{"formula": "ZrO2", "sg": "Pca21", "case": "La on Zr's site", "xc": "DD-RSH-CAM", "d_NN(La–O) at q = +1 [Å]": 2.31, "off-center distance of the La dopant, charge state +1 [Å]": 0.21, "d_NN(La–O) at q = -1 [Å]": 2.23, "off-center distance of the La dopant, charge state -1 [Å]": 0.13}
{"formula": "ordered Hf0.5Zr0.5O2", "sg": "Cmmm", "case": "lanthanum dopant on a zirconium site", "xc": "hybrid DFT (HSE06)", "d_NN(La–O) at q = +1 [Å]": 2.22, "off-center distance of the La dopant, charge state +1 [Å]": 0.58, "d_NN(La–O) at q = -1 [Å]": 2.30, "off-center distance of the La dopant, charge state -1 [Å]": 0.15}
{"formula": "ordered PbZr0.5Ti0.5O3", "sg": "R3m", "case": "lanthanum dopant on a lead site, 3a site, CN = 9 (O), d_avg = 2.77 Å", "xc": "DD-RSH-CAM", "d_NN(La–O) at q = +1 [Å]": 2.48, "off-center distance of the La dopant, charge state +1 [Å]": 0.12, "d_NN(La–O) at q = 0 [Å]": 2.47, "off-center distance of the La dopant, charge state 0 [Å]": 0.14}
{"formula": "ZnInGaO4 (indium gallium zinc oxide)", "sg": "R3m", "case": "lanthanum dopant on an indium site", "xc": "DD-RSH-CAM", "remark": "this charge state isn't settled", "d_NN(La–O) at q = +2 [Å]": 2.24, "off-center distance of the La dopant, charge state +2 [Å]": 0.75, "d_NN(La–O) at q = +1 [Å]": 2.26, "off-center distance of the La dopant, charge state +1 [Å]": 0.12, "d_NN(La–O) at q = 0 [Å]": 2.37, "off-center distance of the La dopant, charge state 0 [Å]": 0.03}
{"formula": "rutile titanium dioxide", "case": "lanthanum dopant on a titanium site", "xc": "hybrid DFT (HSE06)", "d_NN(La–O) at q = +1 [Å]": 2.23, "off-center distance of the La dopant, charge state +1 [Å]": 0.58, "d_NN(La–O) at q = -1 [Å]": 2.22, "off-center distance of the La dopant, charge state -1 [Å]": 0.35}
{"formula": "wurtzite beryllium oxide", "case": "lanthanum dopant on a beryllium site", "xc": "hybrid DFT (HSE06)", "remark": "this charge state isn't settled", "d_NN(La–O) at q = +1 [Å]": 2.14, "off-center distance of the La dopant, charge state +1 [Å]": 0.06, "d_NN(La–O) at q = 0 [Å]": 2.18, "off-center distance of the La dopant, charge state 0 [Å]": 0.13, "d_NN(La–O) at q = -1 [Å]": 2.14, "off-center distance of the La dopant, charge state -1 [Å]": 0.19}